Crystal, Symmetry, System, Functional, Remark, Result
SiBr adsorbed on C49 TiSi₂(021) with Si termination (a < c < b setting), -, -, RPBE//rev-vdW-DF2, the same calculation in rev-vdW-DF2 missed its lab check, "formation energy E_f with respect to gaseous SiH₄, HBr and H₂ -1.14 eV"
amorphous GaF3, -, "reaction Ga(acac)2* + F* → Ga vacancy + GaF(acac)2(g) at a top Ga atom (originally bonded to 5 F), 1.39 nm² cell", ωB97M-V//r²SCAN+rVV10, not checked against measurements; a state may be metastable; one site of one small amorphous model, etch product desorption energy 3.22 eV
"amorphous Si₄₀C₄₄H₆₀ (SiC:H, [H] = 42 at.%)", -, "reaction Si-H + HF → Si-F + H2 of one molecule with one Si-H bond, at one 1.51 Å bond picked as typical, with the attacked Si bonded to 1 H and 3 C, and the leaving H to 1 Si, with the molecule beside it, before it reacts", r²SCAN+rVV10, the glass is a bond-switching model, Si(attacked)–H(leaving) distance 1.51 Å; d(Si–F) between the attacked atom and the F from the molecule 4.83 Å; distance of the transferred hydrogen atom from the molecule's fluorine atom 0.96 Å; distance of the transferred hydrogen atom from the leaving hydrogen atom 2.83 Å
zinc blende GaN with Y on 4.17% of the cation sites, -, "stress-free, one quasi-random Ga46Y2N48 cell", r²SCAN, not checked against measurements, cell parameter a 4.530 Å
Ru(C6H6)(chd) adsorbed on Ru(0001) precovered with 5.0 O per nm², -, "1.59 nm² cell, chd: 1,3-cyclohexadiene", r²SCAN+rVV10//rev-vdW-DF2, the same calculation in rev-vdW-DF2 missed its lab check on clean surfaces, "ΔE_ads (negative for stable adsorption) -2.00 eV; change in adsorbate binding energy from the clean surface (positive = weakened, negative = strengthened) 0.15 eV"
Ni(tmeda)Cl adsorbed on Al/Ni-terminated NiAl(110), -, tmeda: tetramethylethylenediamine, rev-vdW-DF2, "some starts fell apart, so it may be short-lived", q_ads (Bader) -0.98 e; adsorption-induced work function change at a coverage of one adsorbate per 1.64 nm² -1.18 eV; highest adsorbate normal-mode frequency (harmonic approximation) 3056 cm^-1
InGaZnO₄ in a low-density amorphous state at 5.24 g/cm³, -, "Zn atom (bonded to 5 O at 1.99 to 2.15 Å), pristine, quenched model 5", HSE06 on r²SCAN geometries, such values missed their lab check; a learned potential made the glass, QCC C_Q for Zn-67 13.5 MHz
monoclinic HfO2, P21/c, "La on Hf's site, charge 0, spin 1/2, about C1 symmetry, nucleus: Hf with 7 O at 2.02 to 2.46 Å, 2.04 Å from the atom with the most spin", PBEsol on HSE06 geometries, the isotropic part lacks core polarization, ¹⁷⁷Hf Fermi contact hyperfine interaction -14.4 MHz; axial hyperfine constant b of hafnium-177 with A∥ = a + 2b -0.67 MHz